Calculated properties

Calculations on Cr1 Fe1 O6 Ti2 [P1, no. 1] with PBE+U yield an enthalpy of formation of -2.80 eV/atom. With DFT (PBE), we obtain for Zr4GeAlC2 [P-6m2] an enthalpy of formation of -0.79 eV/atom.